Computed values

Compound & Case & Functional & Remark & Result \\
\hline
a free-standing (100) film of 8 cation layers cut from rock salt (Fm-3m) MgO & 2×2 cell, with 4 H2O taken up on each face per 35 Å² cell & LDA on r2SCAN+rVV10 geometries & not checked against measurements; sensitive to the arrangement of H & magnitude of the vacuum-level offset between the two faces 0.00 eV \\
reaction Ni(PF3)4(g) + Al(CH3)3(g) + 3/2 H2(g) → NiAl(s) + 4 PF3(g) + 3 CH4(g) & - & ωB97M(2) with measured sublimation enthalpies and rev-vdW-DF2's formation energy of the solid & the same calculation in ωB97M-V missed its lab check & ΔH(298 K) of reaction 0.70 eV \\
F transfer from adsorbed SiClF to the Si/Ti-terminated C54-TiSi2(131) surface (unit cell with a < b < c) to give SiCl* and F* & - & harmonic transition-state theory on r2SCAN+rVV10//rev-vdW-DF2 & the same calculation in rev-vdW-DF2 missed its lab check on barriers & log10 of the forward rate constant in s⁻¹ at 200 °C 10.5; log10 of the forward rate constant in s⁻¹ at 300 °C 10.9; log10 of the forward rate constant in s⁻¹ at 400 °C 11.2; log10 kb (s⁻¹ per site, unit coverages) at 300 °C 8.3 \\
dissociation of adsorbed MoNCl3 into adsorbed MoNCl2 and Cl on Mo/N-terminated β-Mo2N(001) & - & rev-vdW-DF2 & - & d(Mo–Cl) at the transition state for the bond being cleaved 3.34 Å; modulus of the imaginary harmonic frequency of the transition structure on a rigid slab 74 cm⁻¹; net QTAIM charge on the adsorbate in the transition state -1.49 e; ZPE(TS) − ZPE(reactant state) -0.01 eV \\
process SnO(OH)2(g) + e⁻ → Sn(OH)2(g) + O⁺(g) + 2e⁻ & - & ωB97M-V//ωB97X-D3(BJ) & not checked against measurements & thermochemical threshold Eth(0 K) 16.08 eV \\
gas-phase reaction MoOF4 + Si(OOH)(OSiH3)3 → Mo(OOSi(OSiH3)3)(OH)F4 & second reactant: a molecular model of a hydroperoxide; surface modeled: silica & r2SCAN-D4//ωB97X-D3(BJ) & not checked against measurements; another of the model's groups binds in the highest saddle, which may lie too low & ΔH‡(298 K) relative to separated reactants on the singlet surface 48.4 kJ/mol \\
polar orthorhombic (Pca21) Hf0.5Zr0.5O2 with Mg on 6.25% of the cation sites and compensating vacancies on 3.12% of the O sites & (111) film at +2% biaxial strain, one quasi-random Hf15Zr15Mg2O62 cell, single domain, axis 1 the long one and 3 along the polarization as counted from fluorite & r2SCAN & not checked against measurements & elastic stiffness C44 68 GPa; elastic stiffness C55 52 GPa; elastic stiffness C66 83 GPa \\
gaseous RhI2 & name: rhodium diiodide & binary-encounter-Bethe (BEB) theory on Hartree-Fock orbitals with an ωB97M-V threshold & not checked against measurements; Hartree-Fock's electronic state may differ from DFT's; a ground state's spin is unsure & σ_ion (total, electron impact, 10 eV) 0.227 Å²; σ_ion (total, electron impact, 12 eV) 1.79 Å²; σ_ion (total, electron impact, 15 eV) 4.58 Å²; σ_ion (total, electron impact, 20 eV) 8.21 Å²; σ_ion (total, electron impact, 30 eV) 12.3 Å²; σ_ion (total, electron impact, 50 eV) 14.7 Å² \\
3-hexyne adsorbed on Ru(0001), with a quarter layer of O in hcp hollows (2×2) & coverage 0.99 per nm², intact & r2SCAN+rVV10 & - & shortest bond from adsorbate C to surface Ru 2.06 Å; shortest bond from adsorbate H to surface Ru 2.04 Å; largest Δd(C-C) on adsorption 0.178 Å; largest adsorption-induced change in C-H bond length 0.032 Å \\
InGaZnO4 in a low-density amorphous state at 4.75 g/cm³ & O atom (bonded to 2 In and 1 Ga at 1.82 to 2.22 Å), defect-free, quenched sample 4 & r2SCAN & such values missed their lab check; a learned potential made the glass; the sign means little, as η is near 1 & C_Q (e²qQ/h) of ¹⁷O 3.37 MHz; EFG tensor asymmetry 0.97 \\
unsupported 6-cation-layer HfO2 (-111) slab cleaved from the monoclinic P21/c phase & bare, doped with 1 Ti for Hf per 44 Å² cell, dopants in the second cation layer & r2SCAN+rVV10 & not checked against measurements & site-averaged titanium effective coordination number 5.7; average length of the bonds formed by titanium 2.005 Å; average Bader effective charge of Ti 2.34 e; mean change in the vectors of bonds distant from the dopant sites 0.00 Å \\
aniline adsorbed on fluorinated α-Al2O3(0001), with 15.3 bridging F per nm² & coverage 0.73 per nm², intact & RPBE-D3//r2SCAN+rVV10 & not checked against measurements & E_slab+ads − E_slab − E_ads,free -0.44 eV \\